DFT results

Task: estimate the PET-OMat-S (machine-learned potential) result for CuHfInNi (F-43m, #216) (ε_biax = -2% in the (001) plane).
Answer: total energy per atom referenced to zero strain 5.183 meV atom⁻¹ and mean in-plane stress (negative in compression) -2.607 GPa

Task: estimate the CHGNet 0.3.0+D3(BJ) (machine-learned potential) result for HfS3Se7Zr4 (P3m1, #156) (+3% axial strain along [11-20] at fixed cross-section).
Answer: total energy per atom referenced to zero strain 3.715 meV atom⁻¹ and σ_uniaxial (tensile > 0) 1.622 GPa

Q: What does PET-OMat-S (machine-learned potential) give for Bi2Ni (C2/m, #12) (+2.4% axial strain along [001] at fixed cross-section)?
A: The total energy per atom referenced to zero strain is 3.488 meV atom⁻¹ and the σ_uniaxial (tensile > 0) is 1.822 GPa.

Task: estimate the r2SCAN meta-GGA result for Al3As2InP2 (R3m, #160) (ε_biax = +1% in the (0001) plane).
Answer: total energy per atom referenced to zero strain 2.400 meV atom⁻¹ and mean in-plane stress (negative in compression) 1.650 GPa